First-principles data

With TASK, we obtain for C in place of O near the interface of amorphous SiO2 atop amorphous InGaZnO4 in model 2 (in the amorphous InGaZnO4, 4.0 Å away from interface 1) (remark: one site in one model; a metastable level in HSE06; the glass itself may hold the carrier; includes a wider rearrangement of the stack; the same calculation in HSE06 missed its lab check) a trap energy ET − EV for the +1/0 transition, with respect to the a-InGaZnO4 valence band of 1.68 eV.
Calculations on an O vacancy with added SH near the interface of amorphous Al2O3 on amorphous InGaZnO4 (in the amorphous Al2O3, 0.6 Å away from interface 1) with DFT-HSE06 (remark: one site in one model; a metastable level; the glass itself may hold the carrier; the passivant doesn't stay bonded at the defect; this method missed its lab check) yield a trap energy ET − EV for the +3/+2 transition, with respect to the a-InGaZnO4 valence band of 2.61 eV.